DFT results

C substituting for Si close to the interface of SiO2 with the polar 4H-SiC surfaces, 1.3 Å from the C-face 4H-SiC (000-1) interface (interface 2) into the amorphous SiO2, bonded to 4 O by hybrid DFT (HSE06) (remark: one site in one model; a metastable level; this method missed its lab check; includes rebonding) -> vertical level above valence band of 4H-SiC (charge +2 to +1) 1.16 eV, relaxation energy after the vertical transition (charge +2 to +1) 1.06 eV, mass-weighted displacement ΔQ between the charge states (+2/+1) 8.8 amu^½ Å